First-principles data

gaseous SbBr2, name: antimony dibromide by binary-encounter-Bethe (BEB) theory on G0W0 levels//ωB97X-D3(BJ) (remark: this method missed its lab check) => total electron ionization (EI) cross-section maximum 13.7 Å²
4H-silicon carbide, Fe_Si, at the h site of Si, total magnetic moment 3 μ_B for q = +1 and 4 μ_B for q = 0 by HISS (remark: the spin is unsure; from an extrapolated curve; such barriers missed their lab check, and real ones can be far lower) => hole capture barrier E_b (classical, CCD, initial charge state q = 0) 0.05 eV
Sb on Hf's site in free-standing monolayer 1T-HfS2 by r²SCAN+rVV10 (remark: a lower bound, as the guest's own compounds aren't counted; not checked against measurements) => E^f[D^0] at the Hf-rich limit, with solid Sb as the Sb reservoir 5.23 eV, E^f[D^0] at the S-rich limit, with solid Sb as the Sb reservoir 0.02 eV
OH on the bare silver (111) surface, associative (non-dissociative) adsorption at 0.87 nm⁻² by vdW-DF2 => shortest bond from adsorbate O to surface Ag 2.34 Å
amorphous indium-gallium oxide (1:5 In:Ga), O atom (bonded to 1 In and 2 Ga; 2.70 Å from the defect) at an O vacancy (charge +2; the missing O was bonded to 3 Ga; nearest metals Ga at 2.2 Å, Ga at 2.3 Å, Ga at 2.3 Å, Ga at 3.4 Å and In at 3.4 Å) by r²SCAN (remark: not checked against measurements; a learned potential made the glass; without the cell's charged background, about 0.2 eV higher per unit of positive charge; with the core hole its sign may differ) => O 1s XPS binding energy shift (initial-state approximation) referenced to the mean of all O sites in the defect-free film 0.23 eV, O 1s binding energy shift in the initial-state approximation, relative to the same atom without the defect 0.35 eV
Ca/Nb co-substituted wurtzite GaN with cation-site fractions of 25% Ca and 12.5% Nb, fully relaxed Ga30Ca12Nb6N48 supercell, one special quasi-random structure by HSE (remark: the same calculation in r2SCAN+rVV10 missed its lab check) => basal-plane high-frequency permittivity ε_∞,11, 3 ∥ c 5.52, ion-clamped dielectric constant parallel to c 5.36
hydroxyl-covered monoclinic HfO2(001) with 7.6 bridged OH groups per nm², band of the O-H stretch of OH bonded to two Hf (one mode per cell) at the reacting site before the step O-H* + O-HfCl3* → (O)2HfCl2* + HCl (earlier: HfCl4 binds at O-H and loses Cl as HCl; one surface proton had also moved), in-plane cell area of 1.1 nm² by GGA-PBEsol => average length of the stretching bonds 0.970 Å
a Si vacancy near the interface of SiO2 on Si0.75Ge0.25(110) strained to Si, 6.5 Å into the Si0.75Ge0.25 from interface 2, at a site bonded to 2 Ge + 2 Si, Fermi level at the VBM of Si0.75Ge0.25, against Si by HSE (remark: one site in one model; the defect moves or rebonds away from this site; not checked against measurements) => ΔH_f (q = -3) 5.99 eV
gas-phase reaction MoH2Cp2 + Si(OOH)(OSiH3)3 → MoH(OOSi(OSiH3)3)Cp2 + H2, second reactant: a molecular model of a hydroperoxide; surface modeled: silica by ωB97X-D3(BJ) => entropy of reaction at 298 K and 1 bar -94.5 J/(mol K), ΔZPE_rxn -16.7 kJ/mol
bare Pt(111), Cl atom (bonded to 3 Pt of the surface; one of 2 alike) of reacted Cl2 (split into 2 × Cl (on Pt)), coverage 0.94 per nm² by r²SCAN on r²SCAN+rVV10 geometries (remark: other products may be lower) => ground-state Bader charge of Cl -0.30 e, atoms-in-molecules (AIM) charge on Cl with the core vacancy present and its charge counted 0.03 e, ΔN_Bader of the adsorbate (core-hole state minus ground state, overestimates charge transfer) 0.68
reaction Cu(acac)2(g) + H2(g) → Cu(s) + Hacac(g) + CH3CCH(g) + CH2CO(g) + H2O(g), Hacac: acetylacetone (enol), acac: acetylacetonate by RPBE//rev-vdW-DF2 (remark: this method missed its lab check, putting depositions too far uphill) => ZPE-uncorrected reaction energy (electronic energies only) 1.62 eV, thermodynamic driving force as ΔG of reaction at 200 °C, each gas at 1 bar -0.21 eV, thermodynamic driving force as ΔG of reaction at 300 °C, each gas at 1 bar -0.58 eV, thermodynamic driving force as ΔG of reaction at 400 °C, each gas at 1 bar -0.94 eV
Pd monomer at a close-packed step on V(110) by GGA-PBEsol (remark: the same calculation in r2SCAN+rVV10 missed its lab check on metal adatoms) => energy change on adsorbing a free atom at the step's foot (negative if bound) -5.651 eV
In-Ga-Zn oxide (amorphous, 3:2:1 metal atomic ratio), O atom (bonded to 1 In and 2 Ga; 3.45 Å from the defect) at interstitial H (charge +1; as a hydroxyl; nearest metals Ga at 2.5 Å, In at 2.6 Å, In at 2.8 Å, In at 3.1 Å and In at 3.3 Å) by LAK on r²SCAN geometries (remark: such values missed their lab check; a learned potential made the glass) => electric quadrupole coupling constant C_Q of the O-17 nucleus -4.35 MHz
Si(111) whose top-layer Si atoms each carry one Br, etch step F(g) → F (on the site's own Si), with none of the surface's bonds parted (the first reaction of F• near the Si-Si back bond of (*Si)3SiBr), surface area of 1.15 nm² per cell by r²SCAN+rVV10 (remark: its electronic state is in doubt; the etchant has already bound at the start; the saddle may be that of another motion) => change in activation energy on including zero-point energy, with the barrier taken from the path's initial configuration -0.03 eV, ZPE(TS) − ZPE(separated reactants) 0.03 eV
perovskite BaZrO3 with 1 In_Zr and 1 Nb_Zr substitutions in 8 formula units, most stable configuration found, fully relaxed, P-1 symmetry, pseudocubic a ≤ b ≤ c by PBEsol on r²SCAN+rVV10 geometries (remark: not checked against measurements; its symmetry isn't settled) => average oxygen Born charge along a -2.90 e, average O Born charge Z* parallel to b -2.91 e, average c-axis Born charge of oxygen -2.90 e
Co occupying Al sites at the coincidence-lattice interface of Al3Sc(111) against Ti-terminated TiN(111), most stable solute position, Γ = 1/0.87 atoms/nm², 1:4 interface supercell, twisted by 0°, TiN lattice strained -3.4% and -3.4% by r²SCAN (remark: an idealized interface, with no sites tried inside the TiN) => nearest Al neighbour distance from the Co solute 2.75 Å, nearest Sc neighbour distance from the Co solute 2.79 Å, Bader charge of the Co solute -0.93 e, on-site moment of the Co solute by Hirshfeld population analysis 1.65 μB, Co solute Voronoi volume 16.2 Å3
free-standing (011) slab of monoclinic (P21/c) Hf0.5Zr0.5O2 with 8 cation layers, Hf and Zr on alternating planes, each surface covered with 3 HCl per 38 Å² cell by one-shot HSE06 on r²SCAN+rVV10 orbitals and geometries (remark: not checked against measurements; some molecules are loosely bound and turn easily; sensitive to the arrangement of H; the k-mesh can miss a band edge) => higher of the two faces' vacuum levels minus the valence band edge energy 8.61 eV, IE (lower-E_vac face) 7.83 eV, E_EA on the high-vacuum-level side of the film 3.97 eV, χ (surface with lower E_vac) 3.19 eV, calculated E_gap (counting any surface states) 4.64 eV
diamond (111) (H-terminated apart from the reacting site), reaction SiH2(g) → SiH2* (addition to dangling bonds; one Si atom bonds to the bare site) at a bare C atom, H bonded to a neighbouring C, A = 0.88 nm² per cell by RPBE//r²SCAN+rVV10 (remark: not checked against measurements; a structure isn't fully relaxed) => reaction energy ΔE, separated reactants → product -1.86 eV
adsorbed Si2Cl6 on the Si-terminated CoSi2(111) slab with a preadsorbed iPr-dad coverage of 0.7 nm⁻², 1.49 nm² cell, iPr-dad: 1,4-diisopropyl-1,4-diazabutadiene by optB88-vdW//rev-vdW-DF2 (remark: the same calculation in rev-vdW-DF2 missed its lab check on clean surfaces) => adsorbate binding energy (negative = attractive) -0.91 eV
Zn-doped polar orthorhombic Hf0.5Zr0.5O2 (Pca2₁) with Zn on 3.12% of cation sites and charge-compensating vacancies on 1.56% of O sites, +2% biaxially strained (111) film, disorder represented by a single Zr16Hf15ZnO63 SQS, concerted polarization flip along the tetragonal pathway by r²SCAN (remark: not checked against measurements; the tetragonal structure is distorted) => ferroelectric switching barrier 30.6 meV per formula unit, relative energy of the reversed state (initial state = 0, dopants not redistributed) 5.6 meV per formula unit, spontaneous polarization P_s (half the switched charge along c) 41.2 μC/cm2
β-silicon nitride, Ce_Si by HSE => off-centre displacement of the Ce atom at charge -1 2.18 Å
system of one H atom and a single unsupported 1H-MoS2 sheet without defects by r²SCAN+rVV10 (remark: barely checked against measurements) => energy released on binding the free atom at its most stable site 0.76 eV, ΔE relative to ½ H2, deepest site 1.57 eV
amorphous In-Ga-Zn oxide (In:Ga:Zn = 4:2:3), metal with the most spin at an O vacancy holding one H (charge 0; with one electron trapped on metals) by r²SCAN (remark: not checked against measurements; a learned potential made the glass; this method's Ga and In couplings were 30 to 70% too small in two measured radicals; the isotropic part lacks core polarization; such forms are almost never the stable ones; most sites may ionize in a larger cell; some sites have a separate and much higher structure than the next lower charge's) => mean ¹¹⁵In Fermi-contact coupling over 8 sites that are In 3849 MHz, isotropic ¹¹⁵In HFCC (minimum over 8 sites with In as that atom) 2253 MHz, highest ¹¹⁵In Fermi contact hyperfine coupling over 8 sites where the metal in question is In 6630 MHz, spread (1σ) of the ¹¹⁵In Fermi contact coupling constant over 8 sites where that is In 1595 MHz, ¹¹⁵In A_iso, averaged over the 3 sites where it is bonded to 3 O 4882 MHz, ¹¹⁵In A_iso, averaged over the 3 sites where it is bonded to 4 O 3673 MHz
wurtzite GaN (P63mc), B on Ga's site next to Zn on Ga's site, charge 0, spin 1/2, about C1 symmetry, nucleus: B with 3 N at 1.49 to 1.55 Å, part of the defect, 2.78 Å from the atom with the most spin by DD-PBE0 on HSE06 geometries => a_iso(¹¹B) -0.67 MHz, b(¹¹B) (A∥ = a + 2b) 0.58 MHz, ¹¹B nuclear quadrupole coupling eQV_zz/h 3.56 MHz, N↑ − N↓ in the atom's Voronoi cell -0.001 electrons
interstitial Ir in organosilicate glass (SiCOH) with a methyl-to-Si ratio of 1, E_F at midgap by HSE06 on r²SCAN geometries (remark: not checked against measurements; the glass is a bond-switching model) => stable charge state q 0.00 e
ruthenium metal (P63/mmc), ordered substitutional alloy with Co occupying 1/16 of the Ru sites, Ru15Co (P-6m2), uncharged cell, stretched in the [0001] direction with all other strains free to relax by r²SCAN => true stress at 1% elongation 5.44 GPa, true stress at 2.5% elongation 13.1 GPa, true stress at 5% elongation 24.4 GPa, true stress at 7.5% elongation 33.2 GPa, true stress at 8.8% elongation 35.6 GPa, true stress at 9.3% elongation 35.9 GPa
Ir(111)-(2×2)-O (θ = 1/4, fcc sites), surface O atom (bonded to Ir, and to C of the adsorbate; 0.8 Å above the adsorbate-free surface's top heavy atom) beside intact adsorbed C2H2, adsorbate coverage of 0.98 per nm² by r²SCAN ΔSCF on r²SCAN+rVV10 geometries (remark: a bond of the surface opens) => O 1s core-level binding energy relative to E_F (calibrated against one experimental peak) 531.01 eV
near-interfacial O_i defect in the SiO2-on-4H-SiC(11-20) structure, 0.8 Å past interface 1 into the amorphous SiO2, for q = +1 bound to 2 Si, for q = -2 bound to 2 Si, E_F at the 4H-SiC valence-band edge, reference O2 molecules by HSE (remark: one site in one model; its rebonding leaves an atom further out short of a bond; the defect moves or rebonds away from this site; its depth differs with its charge; not checked against measurements) => ΔH_f (q = -1) 1.33 eV
Ca/Ti co-substituted wurtzite AlN with cation-site fractions of 16.7% Ca and 16.7% Ti, (0001) film, equibiaxial strain +2%, one SQS realization (Al32Ca8Ti8N48), lowest unconstrained path found for polarization switching in 48 f.u. by LDA (remark: not checked against measurements) => ferroelectric switching barrier 41.4 meV per formula unit
otherwise H-covered Ge(001) with a (2×1) reconstruction, reaction GeH3SiH3(g) → GeH2SiH3* + H* (dissociative adsorption) at the two atoms of one dimer (bare Ge and bare Ge), A = 2.56 nm² per surface cell by r²SCAN+rVV10 => TS distance between the two Ge atoms that become bonded 3.01 Å, transition-state interatomic distance of the H–Ge bond made in the reaction 1.66 Å, TS bond length of the Ge–H bond that is cleaved 1.85 Å, lower bound on the size of the imaginary frequency along the reaction coordinate at the TS 202 cm-1
Ga_Si substitutional defect near the amorphous SiO2–amorphous InGaZnO4 interface, model 2, 2.8 Å deep in the a-SiO2 layer measured from interface 1, bonded to 4 O by HISS (remark: one site in one model; involves a charge at which the stack's own anions bond to each other; the same calculation in HSE06 missed its lab check) => (+1/-1) charge transition level above the a-InGaZnO4 VBM 1.16 eV
AlN(10-10), with one OH on each top Al and one H on each top N, reaction O-H* + ZnEt2 → O-ZnEt* + C2H6 (first ligand exchange), 0.93 nm² cell by r²SCAN+rVV10 => top of the slab's occupied states referenced to vacuum before the step -6.95 eV, vacuum-aligned lowest empty level of the slab before the surface reaction -1.86 eV, out-of-plane dipole moment change per cell from the starting surface to the transition state (outward positive) -0.05 e Å